Simulation summary

formula & space group & method & calculated band gap [eV] \\
\hline
V$_{2}$ScCs$_{3}$O$_{8}$ & P$\bar{3}$m1 & hybrid DFT (HSE06) & 4.55 \\